First-principles data

- VWGe4 (110) surface in No. 123, 4.6 Å film: hybrid DFT (HSE06) (remark: doubtful: it includes the strain energy of another functional's geometry) surface energy 1.71 J/m²
- ScInZnSe3 (010) surface in No. 11, 3.9 Å film: DFT (PBEsol) electron affinity 3.75 eV
- PtIn2 (101) surface in No. 140, 4.2 Å film: DFT (r2SCAN) mean distance to the nearest neighbour 2.689 Å, distance between the film's outermost nuclei 2.452 Å, shortest distance between two atoms 2.689 Å
- Ba2AgIn2 (010) surface in No. 12, 7.8 Å film: DFT (PBEsol) work function 2.44 eV